| Compound | Space group | System | Functional | Remark | Result |
|---|---|---|---|---|---|
| gallium(III) nitride | P6₃mc | Bi solute atom at an N lattice site near the I2 SF on (0001), q = 0 | HSE06 on r²SCAN geometries | not checked against measurements | segregation energy at the site closest to the fault plane (negative = bound) -0.158 eV |
| gas-phase ion-pair formation e⁻ + iPr-amd → CH3CHNC(CH3)NCH(CH3)2⁺ + CH3⁻ + e⁻ | - | parent molecule: the neutral radical of the N,N'-diisopropylacetamidinato ligand | PBE0-D3(BJ)//ωB97X-D3(BJ) | not checked against measurements | 0 K thermochemical limit for the reaction 9.03 eV |
| (001)-oriented polar orthorhombic Hf₀.₅Zr₀.₅O₂ (space group Pca2_1) between short-circuited (110)-oriented molybdenum electrodes | - | 8 cation planes thick, ordered alloy, bcc Mo strained to fit the film, abrupt single-domain model, polarization counted from cubic fluorite, with Ta in place of all the outermost cations and 1/2 O added for each outermost cation at its top interface, polarized away from the top interface, planes counted from the interface that the polarization points away from | r²SCAN+rVV10 | not checked against measurements | local cation–anion polar displacement normal to the interface at cation plane 7 0.27 Å |
| a-HfO₂ (6.7 OH/nm²) | - | reaction O-H* + Hf(NMe2)4 → O-Hf(NMe2)3* + HNMe2 (Hf(NMe2)4 = tetrakis(dimethylamido)hafnium) at a full inhibitor layer of benzenethiol (bound by PhSH + OH* → C6H5S* + H2O; 4.2 per nm²), surface cell area 1.19 nm², p = 10 Pa | transition-state theory on HSE06-D3(BJ)//r²SCAN+rVV10 | not checked against measurements; a surface atom is drawn up, over an unknown barrier; from a constrained structure, not a true saddle; one patch of a glass that a learned potential made; other bonds change too; with estimated vibrations | base-10 logarithm of the per-site net rate in s⁻¹ at 150 °C, assuming no competing reactions -34.0; base-10 logarithm of the per-site net rate in s⁻¹ at 250 °C, assuming no competing reactions -28.6; base-10 logarithm of the per-site net rate in s⁻¹ at 350 °C, assuming no competing reactions -24.8 |